compound, case, functional, remark, ionization energy [eV]
PbO, "sheet, -1% biaxial strain in its plane", HSE06@PBE, -, 5.4
PtSe4Sn, 2D form, GGA-PBE, -, 5.9
calcium diiodide, 2D form, r²SCAN, -, 7.0
In2SeS, sheet, GGA-PBEsol, doubtful, 6.2
Mo2SeS3, "sheet, -0.8% biaxial strain in its plane", HSE06@PBE, -, 5.8
diarsenic triselenide, 2D form, HSE06@PBE, -, 5.6
ordered SnNCl0.5Br0.5, 2D form, GGA-PBE, doubtful, 7.1
HfSSe, "2D form, ε_biax = +0.8% in plane", r²SCAN, -, 6.2
aurous bromide, "2D form, ε_biax = +1% in plane", PBE0@PBE, -, 6.4
indium(II) sulfide, 2D form, GGA-PBE, -, 5.8
Sb2S3, "sheet, +1.6% uniaxial strain along a shortest lattice vector, other dimensions held", PBE+D4, -, 5.8
PtS2Se2Zr, "2D form, uniaxial ΔL/L0 = +0.75% along the in-plane direction orthogonal to a shortest lattice vector", revPBE, doubtful, 5.3